Within r²SCAN+rVV10, a gain peak (mostly the rock of CH3 bonded to N) in the infrared difference spectrum (after less before, reacting groups only, field normal to the surface, 20 cm-1 line width) of the step SiMe3(NMe2) → SiMe3* + NMe2* on clean Cu(100) (cell area 1.0 nm²) (remark: not checked against measurements; the product may have lower forms) is found to have an IR band strength gained per cell, quoted for a single line with the same peak height of 1.9 km/mol. Within r²SCAN+rVV10, a gain peak (mostly the scissor of CH2 bonded to two C) in the infrared difference spectrum (after less before, reacting groups only, field normal to the surface, 20 cm-1 line width) of the step O-H* + Ru(EtCp)(dmpd) → O-Ru(EtCp)* + Hdmpd (dmpd = 2,4-dimethylpentadienyl) on hydroxylated monoclinic HfO2(-111), with 2.3 terminal OH and 2.3 bridging OH per nm² (1.3 nm² cell) (remark: not checked against measurements; the product may have lower forms) is found to have an IR band strength gained per cell, quoted for a single line with the same peak height of 1.1 km/mol. Within r²SCAN+rVV10, a gain peak (mostly the umbrella of CH3 bonded to N) in the infrared difference spectrum (after less before, reacting groups only, field normal to the surface, 20 cm-1 line width) of the step Hf(NMe2)4 → Hf(NMe2)3* + NMe2* on clean Al(111) (cell area 1.1 nm²) (remark: not checked against measurements; the product may have lower forms) is found to have an IR band strength gained per cell, quoted for a single line with the same peak height of 3.5 km/mol. A gain peak (mostly the antisymmetric C-H stretch of CH3 bonded to Si; the lower in wavenumber of 2 such) in the infrared difference spectrum (after less before, reacting groups only, field normal to the surface, 20 cm-1 line width) of the step O-H* + SiMe3(NMe2) → O-SiMe3* + HNMe2 on hydroxylated bixbyite Y₂O₃(111) surface with 3.1 bridging OH/nm² (cell area 1.9 nm²) was studied in r²SCAN+rVV10 (remark: not checked against measurements; the product may have lower forms), where its IR band strength gained per cell, quoted for a single line with the same peak height equals 4.9 km/mol. A gain peak (mostly the O-H stretch of weakly hydrogen-bonded OH bonded to Si; the 3rd highest in wavenumber of 3 such) in the infrared difference spectrum (after less before, reacting groups only, field normal to the surface, 20 cm-1 line width) of the step Hf-O-H* + TiCl4 → Hf-O-TiCl3* + HCl (earlier: HfCl4 binds at O-H and loses Cl as HCl, then H2O replaces the grafted group's Cl with OH, releasing HCl (three times)) on α-cristobalite SiO2(101) with 4.9 single silanols per nm² (1.6 nm² cell) was studied in r²SCAN+rVV10 (remark: not checked against measurements; the product may have lower forms), where its IR band strength gained per cell, quoted for a single line with the same peak height equals 190 km/mol. Within r²SCAN+rVV10, a gain peak (mostly the C-H stretch of CH3 bonded to N; the lower in wavenumber of 2 such) in the infrared difference spectrum (after less before, reacting groups only, field normal to the surface, 20 cm-1 line width) of the step SiMe3(NMe2) → SiMe3* + NMe2* on Mo(110)-(2×1)-O with O in threefold hollows at half-monolayer coverage (cell area 1.1 nm²) (remark: not checked against measurements; the product may have lower forms) is found to have an IR band strength gained per cell, quoted for a single line with the same peak height of 4.5 km/mol. Within r²SCAN+rVV10, a gain peak (mostly the antisymmetric C-H stretch of CH3 bonded to Si) in the infrared difference spectrum (after less before, reacting groups only, field normal to the surface, 20 cm-1 line width) of the step SiMe3(NMe2) → SiMe3* + NMe2* on bare Si(100), with buckled dimers (p(2×2)) (1.2 nm² cell) (remark: not checked against measurements; the product may have lower forms) is found to have an IR band strength gained per cell, quoted for a single line with the same peak height of 20 km/mol.